* fluorinated wurtzite ZnO(10-10), with 11.9 F per nm², surface Zn atom (bonded to 2 F and O, and to 2 F of the adsorbate; 2.6 Å below the adsorbate-free surface's top heavy atom) beside reacted MoF6 (split into F5MoO (with O from the slab, on Zn) and F (on Zn)), coverage 0.75 per nm²: r2SCAN+rVV10 (remark: the surface is metastable, as it has a lower form; other products may be lower) shortest Zn–F bond length 1.94 Å, max. Zn-F bond distance 1.96 Å, length of the Zn–O bond 1.98 Å, closest Zn–F contact distance to the adsorbate 1.95 Å, maximum Zn–F bond distance to the adsorbate 2.13 Å